Calculated properties

compound & functional & remark & formation energy (against CH4(g) and H2(g)) [eV] \\
\hline
cyclo-C(CHCH$_{2}$)CHCHCHCH adsorption structure on Rh(100) & RPBE//rev-vdW-DF2 & the same calculation in rev-vdW-DF2 missed its lab check & 7.20 \\